First-principles data

crystal, symmetry, case, functional, result
MgNbPt2 intermetallic, "P4/mmm, no. 123", "neutral hydrogen interstitial, 32-atom supercell", r²SCAN, largest shift of a host atom 0.060 Å
iron cobalt aluminum carbide (FeCo2AlC), "P2/m, no. 10", "molybdenum-for-iron substitution, substitution level 1/6", r2SCAN+rVV10, density of states within about 0.4 eV of the Fermi level 0.601 states/eV per atom; spin polarisation near the Fermi level -32.79 %; net spin moment of the cell 20.54 μB; largest spin moment on one atom 2.127 μB
nickel zirconium phosphide (NiZrP2), "P4/nmm, no. 129", -, AM05, computed band gap 0.00 eV
rock-salt scandium nitride, "Fm-3m, no. 225", "palladium-for-scandium substitution, substitution level 1/16", HSE, substitution energy 6.92 eV
ordered Rb0.5K0.5SnBi, "P3m1, no. 156", "neutral tin vacancy defect (site 1 of 2), 24-atom supercell", GGA-PBEsol, computed gap between filled and empty levels 0.000 eV
FeSeS, P21/c, "(010) surface, 5.5 Å film", GGA-PBEsol, work function 5.08 eV
Pt2CuAl intermetallic, "P4/mmm, no. 123", "tantalum-for-aluminum substitution, substitution level 1/8", r2SCAN+D3(BJ)-ATM, substitution energy 0.94 eV
Fe3B4, Immm, "C substituting for B (9-fold site), 1 in 20", r²SCAN, density of states within about 0.4 eV of the Fermi level 0.442 states/eV per atom; spin polarisation near the Fermi level -31.62 %; net spin moment of the cell 26.32 μB; largest spin moment on one atom 2.132 μB